First-principles data

## Fe2 La2 O3 S2 (#139), +2.4% uniaxial strain along [110], other dimensions held
DFT (r2SCAN) results
calculated bandgap energy: 0.00 eV

## Ag1 P1 S1 (#62), at 1 GPa
hybrid DFT (HSE06) results
calculated minimum vertical band gap: 1.064 eV

## Co5Ni3Pt2 (Amm2)
OFR2 results
electronic DOS in a window of about ±0.2 eV centered on the Fermi energy: 0.998 states/eV per atom
spin polarisation near the Fermi level: -68.39 %
maximum site-projected spin moment: 1.827 μB

## Co7 Cu1 (#225)
PBEsol+DMFT results
long-time d-shell moment in the paramagnet (maximum over sites): 0.797 μB
max. d-shell μ_inst: 1.604 μB
m*/m_band: 2.353

## Co2 Fe2 Ni3 (#65)
SevenNet-0 (machine-learned potential) results
volume per atom: 11.0 Å3/atom

## In1 Ru1 Se4 (#14)
SOGGA results
electronic DOS in a window of about ±0.4 eV centered on the Fermi energy: 0.419 states/eV per atom

## C8H6N2O2Te4 (#2), -3% biaxial strain in the (010) plane
rVV10 results
electronic DOS in a window of about ±0.4 eV centered on the Fermi energy: 0.095 states/eV per atom
strain-induced change in total energy: 3.730 meV per atom
mean in-plane stress σ_∥ (positive = tensile): -1.498 GPa

## Hf4 Se5 Ta1 Te5 (#156)
rev-vdW-DF2 results
calculated bandgap energy: 0.00 eV

## C2 Ga1 Si1 Zr4 (#187)
SevenNet-l3i5 (machine-learned potential) results
remark: without LO-TO splitting
ω_max(Γ): 496 cm-1

## rock-salt CdO
DFT (r2SCAN) results
cell length a: 4.724 Å
ρ_calc: 8.091 g/cm³
mean distance to the closest neighbouring atom: 2.362 Å
shortest Cd–neighbor distance in the first coordination shell: 2.362 Å
distance from Cd to its farthest first-shell neighbor: 2.362 Å
experimental value: a = 4.695 Å (298 K), density = 8150 kg/m³ (cubic, 298 K)

## Al3 O14 Sb1 Si2 Sr3 (#150)
CHGNet 0.3.0+D3(BJ) (machine-learned potential) results
B_0: 101 GPa

## Au1 Cu1 Zr4 (#97)
OFR2 results
volume per atom: 19.7 Å3/atom